Calculated properties

CaGa2Sb2 in R-3m
functional: PET-MAD-S 1.6 (machine-learned potential)
B$_{0}$: 46 GPa

CsCl-type cesium auride (110) surface, 12.4 Å thick layer
functional: DFT-PBE
electron affinity (EA): 2.3 eV
experimental value: CsAu (Pm-3m): electron affinity 1.4 eV

Cd4S2SeTe in Pm, neutral Te-on-Cd antisite (next to 1 S, 1 Se and 2 Te), 32-atom cell, from the pure elements
functional: DFT (r2SCAN)
remark: doubtful
E$_{f}$: 3.2 eV

MgZnO$_{2}$ in Pmc2$_{1}$, Ag dopant on a Mg site (AgMg), sublattice concentration 1/8
functional: AM05
remark: doubtful: it includes the strain energy of another functional's geometry
substitution energy E$_{sub}$: 6.4 eV